Calculated properties

According to HISS, Pd13 Rh2 [P$\bar{1}$] has a mean density of states in a window of roughly ±0.4 eV centred on E$_F$ of 0.472 states/eV per atom and a spin polarization near E$_F$ of -67.31 %.